Computed values

Sc<sub>5</sub>Pt<sub>4</sub>Sn (P4/mmm, tetragonal) was studied in HSE06, where its density of electronic states g(E) within roughly 0.2 eV on either side of the Fermi level equals 0.409 states/eV per atom. Within r2SCAN, Mg<sub>4</sub>PdZn<sub>2</sub> (R-3m, rhombohedral) is found to have a density of electronic states g(E) within roughly 0.2 eV on either side of the Fermi level of 0.301 states/eV per atom.